DFT results

PBEsol+DMFT predicts that the (100) facet of BaMnIrAs2 (space group #119) (7.9 Å thick film) (remark: not the ground state) has a theoretical band gap of 0.00 eV.